Relaxed structures from a DFT study of these cases:
- a Ga vacancy with added 2 H near the interface of amorphous Al2O3 on amorphous InGaZnO4
- a Ga vacancy near the interface of amorphous Al2O3 on amorphous InGaZnO4

They can include metastable forms and reference structures, such as a clean host or a free molecule. Learned potentials proposed many of the starting structures, and made any amorphous part.

A periodic cell (Al52Ga19H2In20O158Zn20, charge -1), relaxed in r2SCAN:
271
Lattice="11 0 0 0 11 0 0 0 25.6374" pbc="T T T"
O 7.577 9.478 0.208
O 0.287 9.916 0.233
Ga 8.288 3.752 0.308
In 2.557 3.945 0.467
Zn 6.93 0.246 0.667
Zn 3.553 0.533 0.665
O 5.699 7.184 0.657
Ga 5.681 5.293 1.08
O 8.936 5.338 1.087
In 3.559 7.5 1.089
O 1.373 7.71 1.123
In 9.41 9.086 1.061
O 5.848 3.216 1.173
In 10.921 6.143 1.157
O 3.826 5.376 1.286
O 3.061 2.205 1.606
O 9.069 2.672 1.609
Zn 10.976 2.893 1.641
O 3.338 9.787 1.551
O 0.385 0.969 1.732
Zn 1.463 9.627 1.857
O 0.901 4.489 2.173
O 5.79 0.281 2.306
O 9.639 7.532 2.543
O 8.793 10.582 2.472
Ga 5.803 2.101 2.58
O 6.363 5.544 2.869
Zn 8.417 5.809 2.966
Ga 10.368 0.287 3.097
O 4.241 7.681 3.108
Ga 2.82 2.022 3.404
Zn 8.828 2.859 3.518
O 0.404 9.72 3.515
In 4.267 9.868 3.453
O 1.064 6.742 3.734
O 7.159 2.024 3.837
O 4.572 2.653 3.878
O 2.861 0.328 4.042
Zn 4.97 4.663 3.996
Ga 1.332 4.889 3.962
Ga 10.718 7.98 3.997
In 7.367 10.89 4.166
O 1.611 3.007 4.327
O 9.29 4.544 4.261
In 5.976 7.294 4.328
Zn 2.864 7.141 4.378
O 6.026 9.351 4.382
O 10.085 1.45 4.49
O 3.189 5.188 4.567
O 7.866 6.881 5.044
Zn 1.621 10.24 5.076
O 2.986 8.882 5.193
Ga 5.638 2.373 5.533
O 6.152 4.166 5.513
O 8.742 10.043 5.507
Zn 0.066 2.939 5.625
O 10.583 8.083 5.791
O 6.394 0.773 5.933
O 0.798 4.887 5.87
In 8.205 4.96 5.98
O 5.002 6.872 6.177
In 2.727 4.006 6.363
In 9.741 0.53 6.523
O 4.077 2.317 6.609
Zn 0.225 6.498 6.746
In 8.597 8.23 6.656
O 0.756 10.702 6.738
O 9.623 2.636 6.988
In 3.829 8.349 7.043
O 1.401 2.476 7.128
Zn 2.701 0.952 7.353
O 9.347 6.261 7.4
Zn 5.586 5.49 7.473
O 1.694 7.639 7.629
O 3.976 10.418 7.635
O 7.326 4.445 7.818
In 6.18 10.806 7.76
O 6.947 8.797 7.883
Ga 0.761 9.249 7.907
O 3.922 4.575 7.959
O 8.317 0.404 8.112
In 8.008 2.543 8.5
O 6.003 1.875 8.634
Ga 4.399 2.843 8.551
O 10.031 9.01 8.586
In 0.176 3.026 8.767
Zn 8.479 5.492 9.043
O 4.109 8.189 9.133
O 3.208 1.514 9.287
O 10.836 1.074 9.44
O 5.895 6.112 9.375
O 1.81 9.754 9.38
O 9.365 3.768 9.629
Zn 2.243 7.383 9.581
Ga 3.735 9.966 9.668
In 6.251 8.132 9.802
O 1.647 3.884 9.908
O 5.621 10.363 9.908
In 9.251 10.881 9.934
Zn 1.525 0.498 10.115
Ga 9.984 7.884 10.12
O 8.337 7.031 10.247
O 0.437 6.854 10.339
O 4.624 3.525 10.368
Zn 6.008 1.316 10.545
Ga 4.641 5.386 10.494
O 7.992 1.467 10.581
O 3.079 6.279 10.895
Ga 2.91 2.895 10.966
O 9.736 9.368 11.272
In 1.263 5.239 11.531
O 2.025 1.44 11.645
O 3.367 9.826 11.598
In 9.15 2.787 11.693
Zn 7.779 6.277 12.009
O 6.06 8.438 11.966
O 10.892 3.707 12.176
O 5.561 5.879 12.159
H 5.362 6.843 12.202
O 5.236 1.179 12.257
Zn 5.164 10.216 12.29
O 2.869 4.041 12.443
O 8.122 4.479 12.4
H 3.332 7.032 12.471
O 10.116 1.09 12.788
Ga 0.938 1.328 13.06
Ga 9.868 8.963 13.075
Ga 2.397 9.259 13.098
O 3.306 7.555 13.305
O 8.431 7.707 13.281
O 0.629 8.322 13.3
Zn 4.306 4.7 13.42
O 0.714 5.584 13.627
Ga 5.963 1.978 13.682
Ga 6.768 8.426 13.721
O 7.819 2.176 13.816
Al 0.008 4.019 13.912
O 1.55 10.787 13.862
O 5.881 3.781 14.022
Al 7.748 4.037 14.062
O 6.362 10.188 14.053
O 0.969 2.614 14.345
Al 0.735 7.036 14.532
O 9.54 9.921 14.592
In 9.336 1.036 14.796
O 9.48 3.912 14.838
O 7.471 5.576 15.011
O 3.194 9.277 14.979
O 4.148 5.731 15.207
Al 3.706 7.557 15.198
O 5.776 7.621 15.188
O 5.348 1.427 15.383
O 10.295 7.237 15.527
O 2.046 6.826 15.647
Al 2.004 10.443 15.573
Al 6.238 10.917 15.65
O 3.096 3.437 15.798
Al 5.832 5.726 15.783
Al 8.736 6.467 15.934
Al 2.492 5.1 16.049
Al 1.42 2.554 16.084
Al 9.893 8.952 16.05
O 7.87 0.299 16.233
O 2.254 1.012 16.265
O 0.72 4.295 16.325
O 8.253 8.191 16.338
O 0.539 9.655 16.326
O 10.539 1.897 16.444
Al 4.621 2.771 16.374
Al 9.847 3.604 16.659
O 5.741 4.133 16.735
O 5.589 9.746 16.775
Al 6.569 8.208 16.904
O 8.07 2.84 17.204
O 8.941 5.179 17.166
O 3.99 7.691 17.24
O 6.621 6.392 17.364
Al 7.282 4.372 17.58
O 2.781 10.185 17.661
Al 7.92 1.183 17.76
O 2.606 5.262 17.821
Al 4.239 9.322 17.814
O 4.313 1.958 17.901
Al 1.033 9.599 18.038
Al 2.66 1.062 18.11
O 1.56 2.565 18.061
Al 2.788 6.917 18.308
O 10.306 3.513 18.497
Al 1.149 4.349 18.46
O 1.409 7.968 18.538
O 10.206 9.103 18.494
O 6.504 0.555 18.628
Al 10.908 1.806 18.647
O 9.342 0.829 18.744
O 6.788 8.517 18.689
O 0.889 0.203 18.813
O 0.117 5.775 18.815
Al 7.222 6.798 19.126
Al 9.473 5.062 19.19
Al 10.715 7.452 19.237
O 7.478 4.757 19.305
O 8.957 6.85 19.338
Al 5.134 1.531 19.444
O 4.581 9.356 19.609
Al 9.499 10.301 19.619
Al 6.406 9.983 19.762
O 3.362 0.899 19.859
O 3.483 6.773 19.931
O 1.855 4.28 20.268
O 5.97 6.407 20.339
O 0.454 1.908 20.444
O 6.003 2.816 20.434
O 8.014 10.188 20.491
Al 0.989 0.195 20.702
Al 4.863 7.778 20.736
Al 6.167 4.639 20.76
O 2.096 9.765 20.833
O 5.585 0.366 20.859
O 9.786 4.721 20.922
Al 3.781 10.491 20.922
Al 2.949 5.479 21
O 0.138 7.482 20.966
O 10.463 10.35 21.055
Al 1.308 3.04 21.415
O 6.216 8.794 21.448
O 4.378 4.581 21.595
Al 6.603 1.673 21.802
Al 0.074 5.794 21.788
Al 1.687 8.176 21.754
O 3.632 8.249 22.006
O 1.847 6.281 22.131
Al 7.604 9.631 22.117
O 8.274 2.346 22.233
O 7.198 4.863 22.284
Al 8.883 4.204 22.367
O 1.01 0.451 22.52
O 2.692 2.469 22.455
O 0.451 3.985 22.615
O 3.878 10.95 22.739
Al 4.143 3.384 22.886
Al 10.62 10.237 22.852
O 6.991 0.109 22.995
O 9.066 9.082 22.976
O 5.617 2.421 23.106
O 9.8 5.956 23.068
Al 2.474 0.872 23.284
O 0.771 8.846 23.262
O 5.03 6.429 23.596
Al 4.146 7.896 23.635
Al 6.585 5.752 23.7
Al 5.353 10.823 23.728
Al 9.279 7.468 23.753
Al 8.709 1.729 23.857
O 10.004 0.535 24.169
O 9.314 3.553 24.186
O 7.582 7.16 24.189
O 5.36 9.118 24.244
Al 0.1 3.939 24.309
O 4.05 3.477 24.658
O 2.826 8.03 24.762
O 2.151 0.554 24.947
Al 5.711 2.654 25.006
Al 1.045 8.393 25.008
O 6.681 4.595 25.084
O 5.196 0.817 25.203
O 7.506 1.957 25.165
O 0.98 5.158 25.201
O 10.257 7.672 25.224
Al 6.557 8.215 25.201
O 0.576 2.585 25.337
Al 0.446 0.747 25.497

A periodic cell (Al52Ga19H2In20O158Zn20, net moment 1 μB), relaxed in r2SCAN:
271
Lattice="11 0 0 0 11 0 0 0 25.6374" pbc="T T T"
O 7.585 9.479 0.218
O 0.286 9.915 0.249
Ga 8.298 3.753 0.321
In 2.571 3.941 0.492
Zn 6.941 0.247 0.682
Zn 3.554 0.527 0.67
O 5.705 7.186 0.668
Ga 5.692 5.296 1.094
O 8.955 5.337 1.099
In 3.567 7.5 1.098
O 1.382 7.71 1.136
In 9.414 9.08 1.074
O 5.857 3.215 1.187
In 10.939 6.139 1.17
O 3.837 5.376 1.31
O 3.076 2.194 1.626
O 9.077 2.669 1.622
O 3.344 9.789 1.573
O 0.396 0.966 1.747
Zn 10.984 2.889 1.652
Zn 1.467 9.625 1.866
O 0.918 4.478 2.19
O 5.813 0.277 2.334
O 8.797 10.582 2.486
Ga 5.807 2.102 2.592
O 9.642 7.529 2.559
O 6.375 5.543 2.887
Zn 8.429 5.805 2.969
Ga 10.372 0.288 3.105
O 4.258 7.677 3.12
Ga 2.832 2.011 3.424
Zn 8.837 2.86 3.529
O 0.403 9.715 3.523
In 4.272 9.859 3.476
O 1.059 6.725 3.752
O 7.158 2.046 3.856
O 4.583 2.654 3.898
Zn 4.976 4.664 4
Ga 1.337 4.873 3.983
Ga 10.722 7.973 4.012
O 2.881 0.326 4.087
In 7.37 10.893 4.168
O 9.302 4.545 4.274
In 5.989 7.298 4.345
O 1.623 2.992 4.354
Zn 2.869 7.125 4.372
O 6.022 9.36 4.434
O 10.091 1.449 4.504
O 3.195 5.174 4.588
O 7.877 6.883 5.068
Zn 1.621 10.206 5.066
O 2.982 8.854 5.203
Ga 5.662 2.374 5.543
O 8.741 10.031 5.518
O 6.135 4.185 5.559
Zn 0.1 2.92 5.656
O 10.607 8.094 5.812
O 0.819 4.871 5.9
O 6.488 0.816 5.969
In 8.232 4.967 5.992
O 5.004 6.83 6.183
In 2.76 3.993 6.384
In 9.738 0.523 6.515
O 4.093 2.28 6.619
In 8.612 8.223 6.673
O 0.785 10.719 6.74
Zn 0.25 6.494 6.751
O 9.669 2.617 7.028
In 3.847 8.306 7.048
O 1.448 2.474 7.176
Zn 2.716 0.88 7.261
Zn 5.593 5.384 7.411
O 9.371 6.26 7.415
O 4.072 10.367 7.55
O 1.703 7.636 7.639
O 7.371 4.417 7.83
In 6.24 10.787 7.75
O 6.963 8.781 7.902
Ga 0.76 9.246 7.883
O 3.945 4.488 8.033
O 8.357 0.398 8.144
In 8.035 2.535 8.526
Ga 4.358 2.718 8.593
O 10.043 9.011 8.594
O 6.016 1.859 8.678
In 0.194 3.015 8.777
Zn 8.503 5.491 9.049
O 3.275 1.23 9.223
O 4.096 8.242 9.166
O 5.9 6.101 9.309
O 1.815 9.734 9.373
O 10.873 1.098 9.532
Zn 2.214 7.573 9.627
Ga 3.769 10.104 9.579
O 9.409 3.785 9.665
In 6.212 8.117 9.8
O 1.635 3.889 9.985
O 5.672 10.335 9.959
In 9.287 10.896 9.972
Zn 1.575 0.511 10.129
Ga 9.975 7.9 10.128
O 8.336 7.036 10.25
O 4.531 3.461 10.429
Ga 4.74 5.31 10.44
O 0.463 6.899 10.373
Zn 6.056 1.282 10.57
O 8.017 1.489 10.587
O 3.112 6.253 10.829
Ga 2.853 3.024 11.171
O 9.753 9.37 11.29
In 1.048 5.229 11.551
O 3.369 9.789 11.594
O 2.1 1.46 11.674
In 9.169 2.785 11.726
H 3.272 6.704 11.694
Zn 7.775 6.315 12.024
O 5.93 8.283 12.019
O 5.63 5.795 12.108
O 5.213 1.19 12.249
O 10.947 3.57 12.3
Zn 5.138 10.229 12.289
O 8.184 4.52 12.401
O 2.781 4.238 12.558
O 10.081 0.998 12.758
H 4.338 7.739 12.755
Ga 0.895 1.305 13.007
Ga 9.891 9.028 13.106
Ga 2.401 9.252 13.099
O 3.505 7.501 13.226
O 8.438 7.766 13.27
O 0.663 8.328 13.299
Zn 4.319 4.862 13.427
O 0.43 5.647 13.554
Ga 5.941 2.022 13.652
Ga 6.762 8.398 13.731
O 7.794 2.182 13.761
O 1.55 10.783 13.829
O 5.882 3.842 13.948
Al 7.769 4.051 14.046
O 6.332 10.17 14.01
Al 0.062 4.003 14.087
O 0.958 2.492 14.355
Al 0.659 7.036 14.525
O 9.57 9.94 14.652
In 9.335 1.066 14.789
O 9.435 3.789 14.862
O 3.186 9.268 14.948
O 7.503 5.597 15.001
Al 3.727 7.562 15.219
O 5.784 7.622 15.203
O 5.348 1.448 15.349
O 4.178 5.736 15.253
O 2.063 6.791 15.494
Al 2.003 10.46 15.535
O 10.3 7.264 15.605
Al 6.223 10.922 15.611
O 3.115 3.433 15.787
Al 5.866 5.729 15.792
O 0.71 4.307 16.004
Al 2.482 5.089 16.007
Al 8.73 6.497 15.973
Al 1.451 2.541 16.066
Al 9.909 8.982 16.139
O 7.845 0.331 16.206
O 2.287 1.004 16.271
O 8.246 8.219 16.349
O 0.583 9.663 16.322
Al 4.632 2.77 16.375
O 10.558 1.89 16.504
Al 9.807 3.574 16.671
O 5.778 4.12 16.708
O 5.584 9.751 16.754
Al 6.575 8.224 16.909
O 8.947 5.173 17.167
O 3.954 7.695 17.229
O 8.082 2.833 17.251
O 6.635 6.394 17.365
Al 7.289 4.366 17.601
O 2.813 10.196 17.689
Al 7.908 1.167 17.762
O 2.518 5.272 17.779
Al 4.256 9.319 17.828
O 4.334 1.972 17.905
O 1.581 2.613 18.019
Al 1.077 9.617 18.027
Al 2.681 1.073 18.11
Al 2.774 6.909 18.319
O 10.2 9.117 18.432
O 10.352 3.543 18.477
O 1.405 7.977 18.534
O 6.5 0.541 18.633
Al 10.91 1.802 18.585
Al 1.181 4.336 18.606
O 9.341 0.824 18.733
O 6.768 8.517 18.692
O 0.906 0.222 18.79
O 0.14 5.777 18.859
Al 7.223 6.801 19.135
Al 9.48 5.076 19.194
Al 10.723 7.466 19.233
O 7.49 4.772 19.315
O 8.966 6.867 19.313
Al 5.146 1.539 19.454
O 4.582 9.353 19.623
Al 9.502 10.3 19.606
Al 6.406 9.982 19.781
O 3.369 0.921 19.862
O 3.487 6.749 19.926
O 1.897 4.263 20.313
O 5.974 6.409 20.349
O 0.472 1.931 20.405
O 6.017 2.823 20.443
O 8.024 10.175 20.488
Al 0.996 0.215 20.683
Al 4.865 7.78 20.746
Al 6.176 4.643 20.785
O 2.104 9.78 20.832
O 5.59 0.372 20.865
O 9.788 4.733 20.923
Al 3.787 10.509 20.924
Al 2.966 5.489 21.045
O 0.135 7.509 20.965
O 10.479 10.352 21.034
Al 1.306 3.017 21.45
O 6.22 8.799 21.451
O 4.392 4.586 21.625
Al 6.614 1.677 21.817
Al 0.064 5.815 21.791
Al 1.686 8.195 21.762
O 3.627 8.232 22.01
O 1.831 6.29 22.136
Al 7.612 9.632 22.123
O 8.285 2.351 22.245
O 7.21 4.867 22.299
Al 8.899 4.21 22.383
O 1.008 0.486 22.5
O 2.7 2.472 22.482
O 0.434 3.977 22.624
O 3.881 10.948 22.743
Al 10.626 10.252 22.843
Al 4.152 3.383 22.912
O 6.995 0.11 22.997
O 9.079 9.088 22.973
O 5.625 2.418 23.12
O 9.797 5.967 23.069
Al 2.474 0.866 23.29
O 0.784 8.872 23.267
O 5.038 6.433 23.607
Al 4.149 7.898 23.644
Al 6.593 5.756 23.717
Al 5.358 10.826 23.736
Al 9.282 7.478 23.763
Al 8.722 1.736 23.871
O 10.016 0.538 24.17
O 9.322 3.558 24.205
O 7.587 7.169 24.198
O 5.364 9.121 24.25
Al 0.111 3.932 24.326
O 4.062 3.476 24.681
O 2.829 8.033 24.77
O 2.15 0.536 24.95
Al 5.721 2.65 25.024
Al 1.049 8.4 25.015
O 6.693 4.601 25.102
O 5.202 0.814 25.218
O 7.514 1.955 25.177
O 0.994 5.15 25.214
O 10.269 7.672 25.229
Al 6.56 8.221 25.211
O 0.585 2.577 25.35
Al 0.449 0.742 25.509

A periodic cell (Al52Ga19H2In20O158Zn20, net moment 1 μB), relaxed in r2SCAN:
271
Lattice="11 0 0 0 11 0 0 0 25.6374" pbc="T T T"
O 7.586 9.482 0.217
Ga 8.294 3.751 0.324
O 0.288 9.92 0.254
In 2.569 3.946 0.483
Zn 6.941 0.249 0.675
Zn 3.556 0.528 0.663
O 5.705 7.191 0.672
Ga 5.692 5.3 1.088
O 8.952 5.332 1.105
In 3.565 7.5 1.096
O 1.381 7.714 1.134
In 9.414 9.085 1.073
O 5.869 3.216 1.186
In 10.933 6.146 1.161
O 3.837 5.376 1.308
O 3.079 2.199 1.613
O 9.069 2.665 1.627
O 3.344 9.791 1.564
Zn 10.976 2.896 1.654
O 0.397 0.974 1.752
Zn 1.469 9.626 1.872
O 0.909 4.489 2.183
O 5.814 0.277 2.327
O 8.799 10.582 2.491
Ga 5.803 2.099 2.588
O 9.643 7.532 2.556
O 6.372 5.546 2.882
Zn 8.43 5.805 2.976
Ga 10.375 0.288 3.108
O 4.242 7.686 3.121
Ga 2.824 2.012 3.407
Zn 8.819 2.853 3.528
O 0.41 9.721 3.533
In 4.276 9.869 3.462
O 1.065 6.741 3.751
O 7.142 2.035 3.875
O 4.574 2.655 3.885
Zn 4.968 4.663 3.991
Ga 1.339 4.889 3.968
Ga 10.722 7.981 4.008
O 2.877 0.326 4.069
In 7.369 10.884 4.173
O 1.626 3.005 4.336
O 9.293 4.531 4.281
In 5.981 7.294 4.329
Zn 2.864 7.145 4.383
O 6.024 9.35 4.411
O 10.083 1.444 4.509
O 3.194 5.191 4.581
O 7.868 6.874 5.057
Zn 1.626 10.236 5.086
O 2.986 8.875 5.225
Ga 5.665 2.366 5.519
O 6.138 4.178 5.536
O 8.739 10.031 5.522
Zn 0.065 2.93 5.614
O 10.588 8.078 5.806
O 0.8 4.873 5.88
O 6.412 0.766 5.96
In 8.203 4.954 5.99
O 5.018 6.877 6.191
In 2.736 3.982 6.352
In 9.745 0.51 6.532
O 4.101 2.297 6.614
Zn 0.217 6.482 6.739
In 8.597 8.218 6.657
O 0.772 10.695 6.759
O 9.639 2.616 7.019
O 1.408 2.46 7.116
In 3.826 8.321 7.061
Zn 2.704 0.933 7.359
Zn 5.6 5.463 7.437
O 9.34 6.253 7.417
O 1.692 7.615 7.657
O 3.978 10.376 7.705
O 7.332 4.409 7.831
In 6.192 10.783 7.772
O 6.952 8.779 7.903
Ga 0.779 9.242 7.926
O 3.93 4.571 7.96
O 8.336 0.389 8.139
In 8.015 2.524 8.532
Ga 4.441 2.837 8.515
O 10.046 9.016 8.596
O 6.009 1.836 8.668
In 0.151 3.003 8.727
Zn 8.473 5.475 9.055
O 4.057 8.078 9.19
O 3.17 1.607 9.264
O 5.942 6.112 9.356
O 1.813 9.762 9.402
O 10.868 1.086 9.504
Zn 2.256 7.258 9.568
O 9.376 3.765 9.664
Ga 3.728 9.871 9.705
In 6.301 8.12 9.828
O 1.561 3.937 9.906
O 5.613 10.296 9.926
In 9.278 10.895 9.965
Zn 1.569 0.499 10.146
Ga 9.996 7.909 10.119
O 0.46 6.873 10.338
O 8.373 7.023 10.268
O 4.627 3.523 10.366
Ga 4.719 5.367 10.475
Zn 6.017 1.271 10.562
O 7.997 1.464 10.601
Ga 2.876 2.929 10.818
O 3.066 6.119 10.934
O 9.746 9.367 11.29
In 1.056 5.223 11.524
O 3.371 9.814 11.612
O 2.07 1.515 11.651
In 9.157 2.772 11.737
O 6.073 8.402 11.992
Zn 7.893 6.296 12.055
O 5.556 5.871 12.154
H 5.409 6.852 12.193
O 5.234 1.147 12.261
O 10.886 3.667 12.303
Zn 5.171 10.188 12.315
O 2.896 4.184 12.368
O 8.12 4.486 12.402
H 3.33 6.991 12.512
O 10.123 1.034 12.778
Ga 0.938 1.313 13.031
Ga 9.891 9.007 13.103
Ga 2.404 9.247 13.111
O 3.332 7.552 13.312
O 8.463 7.73 13.309
O 0.642 8.336 13.306
Zn 4.38 4.776 13.427
O 0.669 5.624 13.591
Ga 5.972 1.953 13.676
O 7.826 2.163 13.778
Ga 6.79 8.422 13.75
O 1.579 10.79 13.846
O 5.883 3.758 14.01
Al 0.073 4.036 14.086
Al 7.748 4.031 14.064
O 6.374 10.184 14.063
O 1.05 2.573 14.312
Al 0.732 7.052 14.54
O 9.559 9.931 14.635
In 9.342 1.042 14.798
O 9.448 3.858 14.851
O 7.479 5.583 15.008
O 3.216 9.281 14.975
O 4.168 5.736 15.208
Al 3.718 7.563 15.215
O 5.79 7.624 15.207
O 5.361 1.427 15.384
O 2.059 6.826 15.629
O 10.309 7.246 15.556
Al 2.028 10.454 15.563
Al 6.245 10.916 15.662
O 3.124 3.446 15.787
Al 5.849 5.745 15.807
Al 8.742 6.481 15.942
O 0.708 4.309 16.043
Al 2.481 5.098 16.032
Al 1.454 2.552 16.058
Al 9.915 8.962 16.104
O 7.874 0.319 16.236
O 2.284 1.016 16.269
O 8.261 8.201 16.345
O 0.577 9.658 16.32
O 10.567 1.906 16.444
Al 4.645 2.778 16.373
Al 9.826 3.594 16.66
O 5.763 4.141 16.734
O 5.599 9.742 16.787
Al 6.589 8.218 16.923
O 8.087 2.847 17.23
O 8.956 5.185 17.166
O 3.986 7.681 17.245
O 6.638 6.398 17.377
Al 7.294 4.383 17.596
O 2.808 10.192 17.668
Al 7.924 1.187 17.771
O 2.546 5.254 17.805
Al 4.252 9.312 17.827
O 4.332 1.978 17.904
O 1.578 2.61 18.023
Al 1.066 9.612 18.031
Al 2.683 1.076 18.107
Al 2.78 6.906 18.313
O 10.351 3.538 18.474
O 1.416 7.977 18.542
O 10.214 9.118 18.459
O 6.511 0.559 18.634
Al 10.925 1.811 18.614
Al 1.188 4.337 18.606
O 9.359 0.838 18.736
O 6.799 8.521 18.703
O 0.916 0.223 18.793
O 0.148 5.775 18.858
Al 7.238 6.804 19.144
Al 9.487 5.076 19.196
Al 10.732 7.465 19.243
O 7.5 4.771 19.316
O 8.979 6.864 19.33
Al 5.149 1.545 19.451
O 4.589 9.356 19.619
Al 9.508 10.308 19.611
Al 6.414 9.989 19.777
O 3.372 0.917 19.858
O 3.492 6.754 19.928
O 1.899 4.264 20.319
O 0.48 1.931 20.415
O 6.02 2.826 20.443
O 5.982 6.412 20.351
O 8.029 10.196 20.493
Al 1.006 0.212 20.688
Al 4.871 7.782 20.742
Al 6.182 4.645 20.782
O 2.111 9.78 20.835
O 5.592 0.376 20.863
O 9.799 4.728 20.925
Al 3.795 10.51 20.924
Al 2.972 5.492 21.043
O 0.145 7.505 20.974
O 10.485 10.358 21.039
O 6.226 8.804 21.45
Al 1.314 3.02 21.457
O 4.398 4.59 21.625
Al 6.617 1.679 21.814
Al 0.073 5.812 21.797
Al 1.694 8.194 21.764
O 3.635 8.234 22.011
O 1.842 6.289 22.143
Al 7.617 9.638 22.122
O 8.289 2.353 22.244
O 7.215 4.869 22.298
Al 8.903 4.21 22.381
O 1.015 0.487 22.503
O 2.708 2.473 22.483
O 0.44 3.977 22.63
O 3.886 10.949 22.743
Al 10.632 10.255 22.845
Al 4.159 3.387 22.91
O 6.999 0.114 22.998
O 9.082 9.091 22.973
O 5.63 2.422 23.119
O 9.802 5.966 23.071
Al 2.481 0.867 23.291
O 0.788 8.875 23.269
O 5.042 6.435 23.614
Al 4.153 7.9 23.644
Al 6.597 5.758 23.714
Al 5.363 10.827 23.734
Al 9.286 7.479 23.76
Al 8.723 1.737 23.869
O 10.02 0.541 24.172
O 9.322 3.559 24.206
O 7.591 7.17 24.2
Al 0.109 3.936 24.329
O 5.367 9.123 24.25
O 4.067 3.48 24.679
O 2.832 8.035 24.77
O 2.15 0.541 24.95
Al 5.723 2.652 25.021
Al 1.052 8.405 25.016
O 6.694 4.604 25.101
O 5.205 0.816 25.215
O 7.517 1.956 25.176
O 0.994 5.156 25.211
O 10.269 7.677 25.228
Al 6.562 8.221 25.211
O 0.584 2.583 25.356
Al 0.451 0.747 25.512
